Simulation summary

compound & space group & system & theory & remark & calculated bandgap [eV] \\
\hline
RbKZn₂P₂ & #164 & (112̄0) face, 8.1 Å slab & r²SCAN & - & 1.7 \\
Ni₂AgAl₃ & #123 & (110) face, 10.2 Å slab & DFT-LDA & - & 0.0 \\
TaW₂MoN₄ & #187 & - & HSE & - & 0.0 \\
VMo₃ & - & (010) surface slab, approx. thickness: 9 Å, orientation: {110} (parent cubic basis), substitution: Ta for outermost V & optB88-vdW & - & 0.0 \\
Mg3In2Ga & Cmmm & (010) surface, 13.6 Å film & HSE & - & 0.0 \\
HfTi₂Si₂ & #127 & - & HSE & - & 0.0 \\
HfZrTi₂S₄Se₄ & #12 & - & r2SCAN+D3(BJ) & doubtful: the gap is so narrow that the bands may be crossed or inverted & 0.0 \\
RbAlSbH & #160 & (112̄0) face, 13.1 Å slab & sX-LDA & - & 1.4 \\
Ni3PtO8 & P-3m1 & - & HSE & - & 2.1 \\
Cs₃RbK₂Sb₂ & #156 & (112̄0) face, 15.4 Å slab & HSE & - & 0.5 \\
K4CdBi2 & R-3m & (11-20) surface, 15.2 Å film & HSE & - & 0.6 \\
Co₄ZnGa₃ & #123 & (110) face, 10.0 Å slab & HSE & - & 0.0 \\